CH₂C(C)N adsorbate on Al₃Ta(110), Al-terminated
functional: rev-vdW-DF2
closest C(ads)–Al(surf) contact: 1.95 Å
closest C(ads)–Ta(surf) contact: 2.31 Å
closest N(ads)–Al(surf) contact: 1.87 Å
closest N(ads)–Ta(surf) contact: 2.36 Å
maximum C-C bond length within the adsorbate: 1.46 Å
internal C-H bond length of the adsorbate: 1.09 Å

Co solute at a Σ27 [1$\bar{1}$0](115) symmetric tilt GB in FCC Cu, one solute atom per 1.00 nm²
functional: r2SCAN
remark: not checked against measurements
surface segregation energy from a substitutional site in bulk Cu, solute at its most stable site on either fracture surface (negative if bound): 0.00 eV

interstitial O in amorphous Ga-Zn oxide (Ga:Zn = 5:1), at a site where it rests at charge 0 as a peroxide ion, with O bonded to Ga at 1.90 Å, and O bonded to Ga at 1.92 Å, Ga at 2.01 Å
functional: HSE06
remark: a learned potential made the glass; not checked against measurements, and a related check on crystals missed; the RPA puts such levels lower in energy; one site in one model
charge-state transition level (2−/0) under the CBM: 1.61 eV

S substituting for Al at the metastable form of the coincidence interface of Al-terminated θ-CuAl2(001) with N-terminated WC-type TaN(0001), one solute atom per 1.08 nm², matched at 3:15 surface cells, rotated by 15°, TaN strained by 0.1% and -3.7%
functional: RPBE
remark: the same calculation in r2SCAN missed its lab check; an idealized interface, with no sites tried inside the TaN; the clean interface may be only metastable; a lower structure may exist; the fracture surfaces are metastable; the conductor would break within itself first
effect of solute on work of separation, per solute atom, Rice-Wang (positive = cohesion-enhancing, negative = embrittling), CuAl$_{2}$-side fracture surface carrying the solute: -1.59 eV